Calculated properties

compound, space group, case, theory, remark, harmonic average of the effective mass of holes over crystal directions [mₑ]
La4PtO8, Cmmm, at 3 GPa, r2SCAN+D3(BJ)-ATM, doubtful, 8.346